Computed values

We ran MGGAC on neutral interstitial Al in AlNiPdHf (space group P-3m1) (32 atoms/cell) and found that its electronic density of states near the Fermi level (within about 0.4 eV) is 0.479 states/eV per atom.
We ran r2SCAN+SOC on Ir3ZrB4 (space group P63/m) and found that its electronic density of states near the Fermi level (within about 0.4 eV) is 0.273 states/eV per atom.
We ran GAM on Ba2Au4Sn3Sb (space group C222) and found that its electronic density of states near the Fermi level (within about 0.4 eV) is 0.467 states/eV per atom.
When GaFeMo (space group P-62m) is calculated with PBEsol, the electronic density of states near the Fermi level (within about 0.4 eV) is 0.565 states/eV per atom.